Simulation summary

| Formula | Symmetry | System | Functional | Remark | Result |
|---|---|---|---|---|---|
| ScAl | Pm-3m, no. 221 | Sc-on-Al antisite | PBEsol + dilute-defect thermodynamics with r²SCAN vibrations | not checked against measurements | log10 of the equilibrium defect concentration per lattice site at 400 °C in the stoichiometric crystal -6.2; log₁₀ of the thermal-equilibrium defect concentration per lattice site at 400 °C for an 0.2 at.% Al excess -9.7; log₁₀ of the thermal-equilibrium defect concentration per lattice site at 400 °C for an 0.2 at.% Sc excess -2.7 |
| otherwise H-covered Si(001)-2×1 | - | reaction Al(CH3)3(g) → Al(CH3)2* + CH3* (dissociative adsorption) at the two atoms of one dimer (bare Si and bare Si), 2.36 nm² cell | HSE06-D3(BJ)//r²SCAN+rVV10 | not checked against measurements | energy of adsorption of the unreacted species (exothermic taken as negative) -0.94 eV; energy change on forming the product from the separated reactants -2.86 eV |